crystal & case & functional & remark & result \\
\hline
silicon (100) surface (2×1) whose dimers each carry one hydrogen atom and one OH group, with all the groups on the same side of the row & Cl atom (bonded to Si of the surface; one of 2 alike) of reacted Cl2 (split into 2 × Cl (on Si)), adsorbed at an areal density of 0.85/nm² & HSE06 ΔSCF on r2SCAN+rVV10 geometries & other products may be lower & BE(Cl 2p3/2) relative to E$_{vac}$ of the surface prior to adsorption (single-line experimental calibration) 203.79 eV \\
borophosphosilicate glass with a 3:2:14 molar ratio of boron to phosphorus to silicon (model composition Si$_{28}$B$_{6}$P$_{4}$O$_{75}$) & one H2 molecule & PBE0-D3(BJ) on r2SCAN+rVV10 geometries & not checked against measurements; the glass is a bond-switching model & ΔE$_{sol}$ (free gas → lowest-energy site, negative if exothermic, median over 5 cells) -0.15 eV \\
silicon vacancy on the silicon-terminated (130) face of C49-type ZrSi$_{2}$ & without reconstruction, thermodynamically most stable termination & RPBE + transition-state theory with r2SCAN vibrations & the same calculation in r2SCAN missed its lab check on pure metals' adatoms; this ideal face wouldn't be stable in equilibrium & log10 of the defect diffusion coefficient along [001] in cm²/s at 300 °C -4.4 \\
V_O near the interfaces of SiO$_{2}$ on the two polar faces of 4H-SiC & 2.6 Å into the a-SiO$_{2}$ from interface 1, (0001) Si face of 4H-SiC in contact with SiO$_{2}$, bonded to 2 Si & HSE06 & one site in one model; a metastable level; the carrier is trapped on other atoms nearby; not converged with the cell's size; this method missed its lab check & thermodynamic charge-state transition energy (+2/+1) measured from the valence band top of 4H-SiC 1.13 eV; +2/+1 transition level below the CBM of 4H-SiC 2.00 eV; thermodynamic charge-state transition energy (+2/+1) measured from the valence band top of amorphous SiO$_{2}$ 3.42 eV; (+2/+1) charge transition level below the CBM of amorphous SiO$_{2}$ 4.06 eV \\